Simulation summary

Zn2Cd4S5Se [P1]
functional: r2SCAN+D3(BJ)-ATM
mean electron effective mass: 0.16 m_e

Pb4SnS4Te [R3m]
functional: DFT-LDA
remark: doubtful: it includes the strain energy of another functional's geometry
formation energy: -0.59 eV/atom

Rh2NiAl [Fm-3m], substitutional platinum on the nickel site (PtNi), 1 in 8
functional: DFT (PBEsol)
substitution energy: 0.54 eV

CrAl12, film, in (001) orientation,, about 8 Å thick, with Ga for the outermost Al
functional: r2SCAN meta-GGA
remark: doubtful
net magnetic moment: 0.13 μB/atom

Pt7Ni [Fm-3m], neutral O interstitial, 32-atom cell
functional: TM
remark: doubtful
net spin moment of the cell: 6.585 μB

Y4N3 [R-3m], (11-20)-oriented surface, 5.2 Å film
functional: DFT (PBEsol)
surface energy: 1.93 J/m2

K2PbSnAs2 [P3m1]
functional: DFT (PBEsol)
lowest optical phonon at the zone centre (negative if imaginary): 32.18 cm⁻¹

Hf4Zr3Ti [Pmn21], (110)-oriented surface, 10.6 Å film
functional: r2SCAN+SOC
calculated band gap: 0.00 eV

Pb2OF2 [P42/nmc], (100)-oriented surface, 8.2 Å film
functional: DFT-LDA
electron affinity: 3.31 eV

SrSnS2 [Cm], (010) surface, 11.7 Å film
functional: HSE06 hybrid DFT
surface energy: 0.16 J/m2

Ga3Al2NP4 [Cm], (010)-oriented surface, 5.6 Å film
functional: HISS
ionization energy: 6.30 eV

LuHCl, 2D form
functional: r2SCAN meta-GGA
work function: 3.10 eV